Simulation summary

Ge2Sb2S5 (P-3m1) was studied in DFT (LDA), where its volume equals 20.9 Å³ per atom.
Within PET-OMat-S (machine-learned potential), MnPtNi2 (R-3m) (remark: not the ground state) is found to have a volume of 12.9 Å³ per atom.
K2ZnZrO4 (F-43m) was studied in DFT-PBE, where its calculated smallest direct gap equals 2.099 eV.
I (Fmmm) was studied in PBEsol+D3, where its density of states within about 0.4 eV of the Fermi level equals 0.501 states/eV per atom and its highest zone-centre vibration of the computed cell equals 156.7 cm⁻¹.